DFT results

Crystal & Functional & Remark & ΔE$_r$ (each adsorbed species calculated separately) [eV] \\
\hline
bond scission of adsorbed CH$_2$CCH that gives CHCCH* and H* on molybdenum (110) & r2SCAN+rVV10//rev-vdW-DF2 & not checked against measurements & -0.42 \\
reaction Ru(Cp)* + O* → Ru* + cyclo[CH(O)CHCHCHCH]* on Ru(10-11) & RPBE//rev-vdW-DF2 & this method puts whole depositions too far uphill & 1.71 \\